- InGaZnO4 (space group P2/m), vacancy of In next to a vacancy of O, with its cations ordered, in its lowest form at each charge: HSE06 hybrid DFT (remark: the supercell may bias an open shell's anisotropy; not checked against measurements) transition level above the valence band top at a hydrostatic volume change of -1.5% (0/-1) 1.097 eV, transition level above the valence band top at a hydrostatic volume change of +1.5% (0/-1) 1.145 eV, transition level above the valence band top at -2% biaxial strain in the (001) plane (0/-1) 1.190 eV, transition level above the valence band top at +2% biaxial strain in the (001) plane (0/-1) 1.042 eV, transition level above the valence band top at -1% strain under uniaxial stress along [100] (0/-1) 1.136 eV, transition level above the valence band top at +1% strain under uniaxial stress along [100] (0/-1) 1.103 eV
- 4H-SiC (space group P6₃mc), fluorine replacing carbon next to nitrogen replacing carbon, lowest-energy configuration for each charge state: HSE06 hybrid DFT (remark: the pair may not be bound; not checked against measurements) transition level above the valence band top at a hydrostatic volume change of -1.5% (+2/0) 2.277 eV, transition level above the valence band top at a hydrostatic volume change of +1.5% (+2/0) 2.197 eV, transition level above the valence band top at -2% biaxial strain in the (001) plane (+2/0) 2.119 eV, transition level above the valence band top at +2% biaxial strain in the (001) plane (+2/0) 2.198 eV, transition level above the valence band top at -1% strain under uniaxial stress along [100] in the most favourable orientation (+2/0) 2.167 eV, transition level above the valence band top at +1% strain under uniaxial stress along [100] in the most favourable orientation (+2/0) 2.216 eV
- wurtzite GaN (space group P63mc), interstitial Fe, in its lowest form at each charge: HSE06 hybrid DFT (remark: not checked against measurements) transition level above the valence band top at a hydrostatic volume change of -1.5% (+2/+1) 1.773 eV, transition level above the valence band top at a hydrostatic volume change of +1.5% (+2/+1) 1.815 eV, transition level above the valence band top at -2% biaxial strain in the (001) plane (+2/+1) 1.699 eV, transition level above the valence band top at +2% biaxial strain in the (001) plane (+2/+1) 1.737 eV, transition level above the valence band top at -1% strain under uniaxial stress along [100] in the most favourable orientation (+2/+1) 1.745 eV, transition level above the valence band top at +1% strain under uniaxial stress along [100] in the most favourable orientation (+2/+1) 1.782 eV
- diamond (C), tungsten at a substitutional site, lowest-energy configuration for each charge state: HSE06 hybrid DFT transition level above the valence band top at a hydrostatic volume change of -1.5% (+1/0) 1.258 eV, transition level above the valence band top at a hydrostatic volume change of +1.5% (+1/0) 1.242 eV, transition level above the valence band top at -2% biaxial strain in the (001) plane in the most favourable orientation (+1/0) 1.369 eV, transition level above the valence band top at +2% biaxial strain in the (001) plane in the most favourable orientation (+1/0) 1.107 eV, transition level above the valence band top at -1% strain under uniaxial stress along [110] in the most favourable orientation (+1/0) 1.294 eV, transition level above the valence band top at +1% strain under uniaxial stress along [110] in the most favourable orientation (+1/0) 1.210 eV
- sinoite (Si₂N₂O), fluorine replacing oxygen next to a nitrogen vacancy, lowest-energy configuration for each charge state: HSE06 hybrid DFT (remark: the supercell may bias an open shell's anisotropy; not checked against measurements) transition level above the valence band top at a hydrostatic volume change of -1.5% (-1/-2) 4.941 eV, transition level above the valence band top at a hydrostatic volume change of +1.5% (-1/-2) 4.822 eV, transition level above the valence band top at -2% biaxial strain in the (001) plane (-1/-2) 5.141 eV, transition level above the valence band top at +2% biaxial strain in the (001) plane (-1/-2) 4.658 eV, transition level above the valence band top at -1% strain under uniaxial stress along [100] (-1/-2) 4.951 eV, transition level above the valence band top at +1% strain under uniaxial stress along [100] (-1/-2) 4.801 eV
- CuAu-I ordered In₀.₅Ga₀.₅As (space group P-4m2), gallium on the arsenic site, ordered alloy, lowest-energy configuration for each charge state: HSE06 hybrid DFT (remark: not checked against measurements) transition level above the valence band top at a hydrostatic volume change of -1.5% (0/-1) 0.592 eV, transition level above the valence band top at -2% biaxial strain in the (001) plane (0/-1) 0.633 eV
- HfZrO4 (space group Pc), Al on Hf's site next to N on O's site, an ordered alloy, in its lowest form at each charge: HSE06 hybrid DFT (remark: the supercell may bias an open shell's anisotropy; not checked against measurements) transition level above the valence band top at a hydrostatic volume change of -1.5% (+3/+1) 2.104 eV, transition level above the valence band top at a hydrostatic volume change of +1.5% (+3/+1) 2.124 eV, transition level above the valence band top at -2% biaxial strain in the (001) plane (+3/+1) 2.049 eV, transition level above the valence band top at +2% biaxial strain in the (001) plane (+3/+1) 2.187 eV, transition level above the valence band top at -1% strain under uniaxial stress along [100] (+3/+1) 2.078 eV, transition level above the valence band top at +1% strain under uniaxial stress along [100] (+3/+1) 2.140 eV
- Ge, zinc at an interstitial site, lowest-energy configuration for each charge state: HSE06 hybrid DFT transition level above the valence band top at a hydrostatic volume change of -1.5% (+2/+1) 0.059 eV, transition level above the valence band top at a hydrostatic volume change of +1.5% (+2/+1) 0.047 eV, transition level above the valence band top at +1% strain under uniaxial stress along [110] (+2/+1) 0.006 eV
- MgO, nitrogen replacing oxygen next to a magnesium vacancy, lowest-energy configuration for each charge state: HSE06 hybrid DFT (remark: the supercell may bias an open shell's anisotropy; not checked against measurements) transition level above the valence band top at a hydrostatic volume change of -1.5% (+1/-1) 1.987 eV, transition level above the valence band top at a hydrostatic volume change of +1.5% (+1/-1) 2.029 eV, transition level above the valence band top at -2% biaxial strain in the (001) plane in the most favourable orientation (+1/-1) 1.957 eV, transition level above the valence band top at +2% biaxial strain in the (001) plane in the most favourable orientation (+1/-1) 2.021 eV, transition level above the valence band top at -1% strain under uniaxial stress along [110] in the most favourable orientation (+1/-1) 1.987 eV, transition level above the valence band top at +1% strain under uniaxial stress along [110] in the most favourable orientation (+1/-1) 1.953 eV
- anatase TiO2 (space group I41/amd), vanadium (V, which isn't a vacancy) on Ti's site, in its lowest form at each charge: HSE06 hybrid DFT (remark: the supercell may bias an open shell's anisotropy; not checked against measurements) transition level above the valence band top at a hydrostatic volume change of -1.5% (+1/0) 2.099 eV, transition level above the valence band top at -2% biaxial strain in the (001) plane (+1/0) 2.242 eV, transition level above the valence band top at -1% strain under uniaxial stress along [100] in the most favourable orientation (+1/0) 2.098 eV
- β-Si₃N₄, phosphorus replacing silicon next to oxygen at an interstitial site, lowest-energy configuration for each charge state: HSE06 hybrid DFT (remark: the pair may not be bound; the supercell may bias an open shell's anisotropy; not checked against measurements) transition level above the valence band top at a hydrostatic volume change of -1.5% (+1/0) 1.313 eV, transition level above the valence band top at a hydrostatic volume change of +1.5% (+1/0) 1.386 eV, transition level above the valence band top at +2% biaxial strain in the (001) plane (+1/0) 1.205 eV, transition level above the valence band top at -1% strain under uniaxial stress along [100] in the most favourable orientation (+1/0) 1.419 eV, transition level above the valence band top at +1% strain under uniaxial stress along [100] in the most favourable orientation (+1/0) 1.423 eV
- Si, yttrium at an interstitial site, lowest-energy configuration for each charge state: HSE06 hybrid DFT transition level above the valence band top at a hydrostatic volume change of -1.5% (+3/+2) 0.233 eV, transition level above the valence band top at a hydrostatic volume change of +1.5% (+3/+2) 0.276 eV, transition level above the valence band top at -2% biaxial strain in the (001) plane in the most favourable orientation (+3/+2) 0.082 eV, transition level above the valence band top at +2% biaxial strain in the (001) plane in the most favourable orientation (+3/+2) 0.061 eV, transition level above the valence band top at -1% strain under uniaxial stress along [110] in the most favourable orientation (+3/+2) 0.165 eV, transition level above the valence band top at +1% strain under uniaxial stress along [110] in the most favourable orientation (+3/+2) 0.215 eV
- monoclinic HfO₂ (space group P2₁/c), gold at an interstitial site, lowest-energy configuration for each charge state: HSE06 hybrid DFT (remark: not checked against measurements) transition level above the valence band top at a hydrostatic volume change of -1.5% (+3/+1) 2.113 eV, transition level above the valence band top at a hydrostatic volume change of +1.5% (+3/+1) 2.167 eV, transition level above the valence band top at -2% biaxial strain in the (001) plane (+3/+1) 2.122 eV, transition level above the valence band top at +2% biaxial strain in the (001) plane (+3/+1) 2.182 eV, transition level above the valence band top at -1% strain under uniaxial stress along [100] (+3/+1) 2.119 eV, transition level above the valence band top at +1% strain under uniaxial stress along [100] (+3/+1) 2.148 eV
- zircon-type ZrSiO₄, oxygen vacancy, lowest-energy configuration for each charge state: HSE06 hybrid DFT (remark: the supercell may bias an open shell's anisotropy; not checked against measurements) transition level above the valence band top at a hydrostatic volume change of -1.5% (0/-1) 5.986 eV, transition level above the valence band top at a hydrostatic volume change of +1.5% (0/-1) 5.842 eV, transition level above the valence band top at -2% biaxial strain in the (001) plane (0/-1) 6.014 eV, transition level above the valence band top at +2% biaxial strain in the (001) plane (0/-1) 5.803 eV, transition level above the valence band top at -1% strain under uniaxial stress along [100] in the most favourable orientation (0/-1) 5.914 eV, transition level above the valence band top at +1% strain under uniaxial stress along [100] in the most favourable orientation (0/-1) 5.864 eV
- AlN, germanium replacing nitrogen, lowest-energy configuration for each charge state: HSE06 hybrid DFT (remark: not checked against measurements) transition level above the valence band top at a hydrostatic volume change of -1.5% (+1/0) 2.360 eV, transition level above the valence band top at a hydrostatic volume change of +1.5% (+1/0) 2.303 eV, transition level above the valence band top at -2% biaxial strain in the (001) plane (+1/0) 2.610 eV, transition level above the valence band top at +2% biaxial strain in the (001) plane (+1/0) 2.105 eV, transition level above the valence band top at -1% strain under uniaxial stress along [100] in the most favourable orientation (+1/0) 2.343 eV, transition level above the valence band top at +1% strain under uniaxial stress along [100] in the most favourable orientation (+1/0) 2.313 eV
- AlAs, oxygen replacing arsenic next to hydrogen at an interstitial site, lowest-energy configuration for each charge state: HSE06 hybrid DFT (remark: not checked against measurements) transition level above the valence band top at a hydrostatic volume change of -1.5% (+2/0) 0.123 eV, transition level above the valence band top at a hydrostatic volume change of +1.5% (+2/0) 0.306 eV, transition level above the valence band top at -2% biaxial strain in the (001) plane in the most favourable orientation (+2/0) 0.008 eV, transition level above the valence band top at +2% biaxial strain in the (001) plane in the most favourable orientation (+2/0) 0.220 eV, transition level above the valence band top at -1% strain under uniaxial stress along [110] in the most favourable orientation (+2/0) 0.133 eV, transition level above the valence band top at +1% strain under uniaxial stress along [110] in the most favourable orientation (+2/0) 0.186 eV
- zinc blende ZnS, sulfur vacancy, lowest-energy configuration for each charge state: HSE06 hybrid DFT (remark: not checked against measurements) transition level above the valence band top at a hydrostatic volume change of -1.5% (+2/0) 1.664 eV, transition level above the valence band top at a hydrostatic volume change of +1.5% (+2/0) 1.946 eV, transition level above the valence band top at -2% biaxial strain in the (001) plane in the most favourable orientation (+2/0) 1.599 eV, transition level above the valence band top at +2% biaxial strain in the (001) plane in the most favourable orientation (+2/0) 1.869 eV, transition level above the valence band top at -1% strain under uniaxial stress along [110] in the most favourable orientation (+2/0) 1.718 eV, transition level above the valence band top at +1% strain under uniaxial stress along [110] in the most favourable orientation (+2/0) 1.813 eV
- GaP, oxygen replacing phosphorus, lowest-energy configuration for each charge state: HSE06 hybrid DFT (remark: not checked against measurements) transition level above the valence band top at a hydrostatic volume change of -1.5% (0/-1) 1.452 eV, transition level above the valence band top at a hydrostatic volume change of +1.5% (0/-1) 1.501 eV, transition level above the valence band top at -1% strain under uniaxial stress along [110] in the most favourable orientation (0/-1) 1.376 eV, transition level above the valence band top at +1% strain under uniaxial stress along [110] in the most favourable orientation (0/-1) 1.419 eV
- c-BN, cobalt replacing boron, lowest-energy configuration for each charge state: HSE06 hybrid DFT (remark: the spin is unsure; not checked against measurements) transition level above the valence band top at a hydrostatic volume change of -1.5% (0/-1) 2.209 eV, transition level above the valence band top at a hydrostatic volume change of +1.5% (0/-1) 2.102 eV, transition level above the valence band top at -2% biaxial strain in the (001) plane in the most favourable orientation (0/-1) 2.250 eV, transition level above the valence band top at +2% biaxial strain in the (001) plane in the most favourable orientation (0/-1) 2.033 eV, transition level above the valence band top at -1% strain under uniaxial stress along [110] in the most favourable orientation (0/-1) 2.185 eV, transition level above the valence band top at +1% strain under uniaxial stress along [110] in the most favourable orientation (0/-1) 2.127 eV
- α-Al2O3 (space group R-3c), Ge on Al's site, in its lowest form at each charge: HSE06 hybrid DFT (remark: not checked against measurements) transition level above the valence band top at a hydrostatic volume change of -1.5% (+1/-1) 5.773 eV, transition level above the valence band top at a hydrostatic volume change of +1.5% (+1/-1) 5.515 eV, transition level above the valence band top at -2% biaxial strain in the (001) plane (+1/-1) 5.932 eV, transition level above the valence band top at +2% biaxial strain in the (001) plane (+1/-1) 5.140 eV, transition level above the valence band top at -1% strain under uniaxial stress along [100] (+1/-1) 5.691 eV, transition level above the valence band top at +1% strain under uniaxial stress along [100] (+1/-1) 5.552 eV
- monoclinic ZrO2 (space group P21/c), interstitial N, in its lowest form at each charge: HSE06 hybrid DFT (remark: the supercell may bias an open shell's anisotropy; not checked against measurements) transition level above the valence band top at a hydrostatic volume change of -1.5% (+2/+1) 2.071 eV, transition level above the valence band top at a hydrostatic volume change of +1.5% (+2/+1) 2.175 eV, transition level above the valence band top at -2% biaxial strain in the (001) plane (+2/+1) 2.141 eV, transition level above the valence band top at +2% biaxial strain in the (001) plane (+2/+1) 2.172 eV, transition level above the valence band top at -1% strain under uniaxial stress along [100] (+2/+1) 2.112 eV, transition level above the valence band top at +1% strain under uniaxial stress along [100] (+2/+1) 2.117 eV
- rhombohedral LaAlO₃, lanthanum vacancy next to an oxygen vacancy, lowest-energy configuration for each charge state: HSE06 hybrid DFT (remark: rough, as the host's stress is far from linear; the supercell may bias an open shell's anisotropy; not checked against measurements) transition level above the valence band top at a hydrostatic volume change of -1.5% (0/-1) 0.513 eV, transition level above the valence band top at +2% biaxial strain in the (001) plane (0/-1) 0.505 eV
- Cu₂O (space group Pn-3m), nitrogen replacing oxygen, lowest-energy configuration for each charge state: HSE06 hybrid DFT (remark: the supercell may bias an open shell's anisotropy; not checked against measurements) transition level above the valence band top at a hydrostatic volume change of -1.5% (+1/0) 0.050 eV, transition level above the valence band top at a hydrostatic volume change of +1.5% (+1/0) 0.053 eV, transition level above the valence band top at -2% biaxial strain in the (001) plane in the most favourable orientation (+1/0) 0.041 eV, transition level above the valence band top at -1% strain under uniaxial stress along [110] in the most favourable orientation (+1/0) 0.030 eV, transition level above the valence band top at +1% strain under uniaxial stress along [110] in the most favourable orientation (+1/0) 0.035 eV
- zinc-blende SiGe (space group F-43m), vacancy of Ge next to interstitial F, an ordered alloy, in its lowest form at each charge: HSE06 hybrid DFT (remark: the spin is unsure; not checked against measurements) transition level above the valence band top at a hydrostatic volume change of -1.5% (-1/-2) 1.032 eV, transition level above the valence band top at a hydrostatic volume change of +1.5% (-1/-2) 1.039 eV, transition level above the valence band top at -1% strain under uniaxial stress along [110] in the most favourable orientation (-1/-2) 0.923 eV, transition level above the valence band top at +1% strain under uniaxial stress along [110] in the most favourable orientation (-1/-2) 0.995 eV